First-principles data

## SrMo0.25Ru0.75O3 [Pm-3m], random alloy
r2SCAN+U results
energy of mixing: -22.6 meV per atom
solid-solution interaction parameter W: -0.603 eV per shared site
net magnetic spin moment μ_spin: 0.30 μB/atom
theoretical density: 6.37 g/cm^3
(V − V_Vegard)/V_Vegard: -1.1 %

## Pt3In0.75Zr0.25 [Pm-3m], substitutionally disordered alloy
r²SCAN results
energy of mixing: -22.9 meV per atom
solid-solution interaction parameter W: -0.488 eV per shared site
theoretical density: 17.79 g/cm^3
(V − V_Vegard)/V_Vegard: 0.0 %

## Cu2ZnSi0.5Sn0.5S4 [Pmn21], random alloy
r²SCAN results
energy of mixing: 8.7 meV per atom
solid-solution interaction parameter W: 0.277 eV per shared site
theoretical density: 4.34 g/cm^3
(V − V_Vegard)/V_Vegard: 0.1 %

## BaMoxW1−xO4 (x = 0.9) [I4_1/a], substitutionally disordered alloy
r²SCAN results
energy of mixing: 0.0 meV per atom
solid-solution interaction parameter W: 0.002 eV per shared site
theoretical density: 5.05 g/cm^3
(V − V_Vegard)/V_Vegard: 0.0 %

## CdGe(As1−xPx)2 (x = 0.75) [I-42d], substitutionally disordered alloy
r2SCAN+rVV10 results
energy of mixing: 3.3 meV per atom
solid-solution interaction parameter W: 0.035 eV per shared site
theoretical density: 4.89 g/cm^3
(V − V_Vegard)/V_Vegard: -0.1 %

## Nb3Te0.5Sn0.5 [Pm-3n], random alloy
r²SCAN results
energy of mixing: -37.1 meV per atom
solid-solution interaction parameter W: -0.594 eV per shared site
net magnetic spin moment μ_spin: 0.00 μB/atom
theoretical density: 9.05 g/cm^3
(V − V_Vegard)/V_Vegard: -0.2 %

## (NbxMo1−x)2O5 (x = 0.625) [C2/c], substitutionally disordered alloy
r²SCAN results
energy of mixing: 19.9 meV per atom
solid-solution interaction parameter W: 0.296 eV per shared site
net magnetic spin moment μ_spin: 0.11 μB/atom
theoretical density: 5.35 g/cm^3
(V − V_Vegard)/V_Vegard: 0.2 %

## CaIrxPt1−xO3 (x = 0.5) [Cmcm], substitutionally disordered alloy
r²SCAN results
energy of mixing: -2.4 meV per atom
solid-solution interaction parameter W: -0.048 eV per shared site
net magnetic spin moment μ_spin: 0.00 μB/atom
theoretical density: 8.23 g/cm^3
(V − V_Vegard)/V_Vegard: 0.0 %